Computed values

Crystal; Symmetry; Functional; Average volume per atom [Å3/atom]
Pd1 Pt3 S8; R-3m; r²SCAN+D3(BJ); 20
Co1 Fe2 Mn2 Ni1 Pd2; Fmmm; GGA-PBEsol; 12